DFT results

PBEsol gives the band of the Mo-F stretch of F bonded to Mo and Rh (the higher in wavenumber of 2 such; one mode per cell) at the reacting site after the step MoF6 → MoF5* + F* on clean Rh(111) surface (simulation cell of 1.0 nm²) (remark: not checked against measurements; the product may have lower forms) an IR intensity per cell with the field normal to the surface of 19 km/mol.
r2SCAN predicts that vacancy-assisted Mn migration in TaN (tantalum nitride) in P-62m, No. 189 (substituting for Ta, as a complex with a vacant Ta site) has a net atomic charge of Mn from Bader analysis, lowest-energy state of 0.95 e, a Mn magnetic moment in the lowest-energy configuration of 3.52 Bohr magnetons, a ΔV_rel (ground state) of -5.0 Å3 and a d_min(Mn-N) in the lowest-energy configuration of 2.02 Å.